DFT results

PBEsol on HSE06 bands + SOC gives 2H-SiC (P63mc) a hole mobility at 300 K (in the basal plane) of 141.7 cm²/(V s), a hole mobility at 300 K (along c) of 120.0 cm²/(V s), a hole mobility at 300 K (in the strained plane, on average) of 141.7 cm²/(V s) and a hole mobility at 300 K (normal to the strained plane) of 120.0 cm²/(V s). In the lab, SiC (4H, P63mc) shows a hole mobility of 120 cm²/(V s) (in the basal plane, 298 K) and a hole mobility of 115 cm²/(V s) (along c, 298 K, light doping, 1e14 cm-3). In the lab, SiC (phase not stated) shows a hole mobility of 40 cm²/(V s) (300 K, drift mobility, highest value obtained).